Compound	Space group	Case	Functional	Remark	E_rel (reference: P-4m2 ordering, 67% unlike pairs) [meV per atom]
Li2CuS2	#115	P-4m2 order with 100% unlike pairs	PBE+D3(BJ)	doubtful: it includes the strain energy of another functional's geometry	52.35